Simulation summary

Formula; Space group; System; Functional; Remark; Result
gas-phase proton-transfer reaction MoO(CH3O)3Cl + CH3OH → MoO(CH3O)4 + HCl; -; -; transition-state theory with Eckart tunneling on ωB97M-V//ωB97X-D3(BJ); this method missed its lab check on rates; "log₁₀ reaction probability per collision (100 °C, high-pressure limit) -6.3; log₁₀ reaction probability per collision (200 °C, high-pressure limit) -6.2; log₁₀ reaction probability per collision (300 °C, high-pressure limit) -6.2; log₁₀ reaction probability per collision (400 °C, high-pressure limit) -6.1"
the reaction Ti(C6H6)2(NH3)* → Ti(C6H6)(NH3)* + C6H6* on N/Ti-terminated TiN(100); -; -; optB88-vdW//rev-vdW-DF2; this method puts whole depositions too far uphill; reaction energy with each species adsorbed separately -0.83 eV
[Zr(C3H3O4)(OH)(H2O)4]2+ = [Zr(C3H2O4)(OH)(H2O)4]+ + H+ (aqueous); -; ligand, in any protonation state: malonate; r²SCAN-D4/SMD//B3LYP-D4 with no outer waters and a literature proton hydration energy; "the same calculation in ωB97M-V/SMD missed its lab check; the method's mean absolute error on like measurements is 4.0 log units"; dissociation constant (pKa, 25 °C) -4.8
pristine Ta(110); -; "Al atom (in C5H12AlO; bonded to O and 2 C, and to 2 Ta of the surface) of reacted AlMe2(OiPr) (split into C5H12AlO (on Ta) and H (on Ta)), coverage 0.81 per nm²"; PBEsol ΔSCF on r²SCAN+rVV10 geometries; "not checked against measurements; other products may be lower"; core-level Al 2p3/2 binding-energy shift (relative to Al bonded to O and 2 C in gaseous AlMe2(OiPr), after adding the adsorbate-free surface's work function) -1.62 eV
the reaction CH3CH2OH* → CH3CHOH* + H* on Mo(110) precovered with 4.5 N(CH3)2 per nm²; -; 1.12 nm² cell; rev-vdW-DF2; "not checked against measurements; the layer rearranges into a higher form than its reference, and a lower one may exist"; reaction energy with each species adsorbed separately -0.22 eV
MgO; Fm-3m; pair made of Na replacing Mg and a Mg vacancy, charge 0, spin 3/2, about Cs symmetry, nucleus: O with 5 Mg at 2.04 to 2.08 Å, 3.05 Å from the atom with the most spin, mean of 2 alike; r²SCAN on HSE06 geometries; in a test radical the isotropic part was over 25% off the all-electron value; "Fermi contact hyperfine coupling a_iso of ¹⁷O -7.12 MHz; anisotropic ¹⁷O hyperfine coupling constant b (A∥ = a + 2b) -6.08 MHz"
pristine Si0.5Ge0.5(100) with buckled dimers in a p(2×2) arrangement; -; "surface Ge atom (bonded to 3 Si, and to Si of the adsorbate; 0.4 Å below the adsorbate-free surface's top heavy atom) beside reacted SiH2Cl2 (split into ClH2Si (on Ge) and Cl (on Si)), coverage 0.82 per nm²"; r²SCAN on r²SCAN+rVV10 geometries; "one random arrangement of the alloy; other products may be lower"; "net Bader charge of the germanium atom in the ground state -0.36 e; Bader charge on Ge in the core-hole state, including the charge of the hole -1.16 e"
m-HfO2; -; pair made of La replacing Hf and Sn replacing Hf, charge -1; r2SCAN meta-GGA; such values missed their lab check; initial-state O 1s BE shift vs. pristine bulk (one atom, 4.3 Å from defect center) -0.45 eV